{"formula": "3C-SiC", "sg": "F4̄3m", "xc": "PBEsol", "remark": "doubtful: it includes the strain energy of another functional's geometry", "energy relative to the P63mc (form 1) structure [meV/atom]": 1.21}
{"formula": "15R-ZnS", "sg": "R3m", "xc": "PBE+D3", "energy relative to the P63mc (form 1) structure [meV/atom]": -0.32}